Computed values

1. Mg6Zn2Ga (Immm): DFT-r2SCAN unscreened plasma energy of free electrons 5.61 eV, least unscreened plasma energy over polarisations 5.41 eV, lowest plasmon 11.84 eV, plasmonic quality −ε1/ε2 at 633 nm 1.5, sunlight absorbed by an opaque piece 17 %, daylight through a 10 nm film 16 %
2. Mg5Pd4Ga (P4/mmm): DFT-r2SCAN unscreened plasma energy of free electrons 6.44 eV, least unscreened plasma energy over polarisations 5.89 eV, lowest plasmon 7.97 eV, plasmonic quality −ε1/ε2 at 633 nm 1.3, sunlight absorbed by an opaque piece 22 %, daylight through a 10 nm film 35 %
3. Ba3Pt2Sb3 (Cmcm): r2SCAN+rVV10 unscreened plasma energy of free electrons 2.88 eV, least unscreened plasma energy over polarisations 1.79 eV, lowest plasmon 11.49 eV, sunlight absorbed by an opaque piece 60 %, daylight through a 10 nm film 41 %, width of hyperbolic range 0.00 eV
4. CuSc6S4 (Cmcm): DFT-r2SCAN unscreened plasma energy of free electrons 2.49 eV, least unscreened plasma energy over polarisations 1.87 eV, lowest plasmon 12.39 eV, plasmonic quality −ε1/ε2 at 633 nm 0.53, sunlight absorbed by an opaque piece 45 %, daylight through a 10 nm film 49 %
5. Zr5Pb3S (P63/mcm): DFT-r2SCAN unscreened plasma energy of free electrons 2.50 eV, least unscreened plasma energy over polarisations 2.01 eV, lowest plasmon 16.30 eV, sunlight absorbed by an opaque piece 49 %, daylight through a 10 nm film 27 %, width of hyperbolic range 0.00 eV
6. AgZn6Al3 (P-3m1): DFT-r2SCAN unscreened plasma energy of free electrons 8.35 eV, least unscreened plasma energy over polarisations 7.53 eV, lowest plasmon 13.02 eV, plasmonic quality −ε1/ε2 at 633 nm 1.4, sunlight absorbed by an opaque piece 16 %, daylight through a 10 nm film 11 %
7. LaCo2Sb2 (P4/nmm): DFT-r2SCAN unscreened plasma energy of free electrons 3.65 eV, least unscreened plasma energy over polarisations 2.71 eV, lowest plasmon 15.17 eV, sunlight absorbed by an opaque piece 51 %, daylight through a 10 nm film 35 %, width of hyperbolic range 0.00 eV
8. BaAu2Bi2 (P21/m): r2SCAN+rVV10 unscreened plasma energy of free electrons 3.64 eV, least unscreened plasma energy over polarisations 1.68 eV, lowest plasmon 10.73 eV, sunlight absorbed by an opaque piece 46 %, daylight through a 10 nm film 27 %, width of hyperbolic range 0.00 eV